monoclinic Sr4SeSBr4 [C2/m] by r2SCAN+D3(BJ) -> formation energy -2.53 eV per atom